DFT results

Mg_Ga near the a-SiO2/a-InGaZnO4 interface (model 2), 3.9 Å into the a-InGaZnO4 from interface 1
functional: HISS
remark: one site in one model; a metastable level in HSE06; the same calculation in HSE06 missed its lab check
transition level above valence band of amorphous InGaZnO4 (+1/0): 2.22 eV
transition level above valence band of amorphous InGaZnO4 (0/-1): 1.46 eV

an O vacancy near the interface of amorphous Al2O3 on amorphous InGaZnO4, 6.4 Å into the amorphous InGaZnO4 from interface 1
functional: TASK
remark: one site in one model; the glass itself may hold the carrier; the defect moves or rebonds away from this site; a lower structure may be missing; the same calculation in HSE06 missed its lab check
transition level above valence band of amorphous InGaZnO4 (+2/0): 2.47 eV

O-vacancy defect near the interface of an amorphous HfO2 film on amorphous InGaZnO4, 0.0 Å from interface 1 in a-HfO2, coordinated by 2 Hf, 1 In and 1 Zn
functional: TASK
remark: one site in one model; one charge is only metastable; includes a wider rearrangement of the stack; not converged with the cell's size; a lower structure may be missing; the same calculation in HSE06 missed its lab check
transition level above valence band of amorphous InGaZnO4 (+2/+1): 3.26 eV
transition level above valence band of amorphous InGaZnO4 (+2/0): 2.63 eV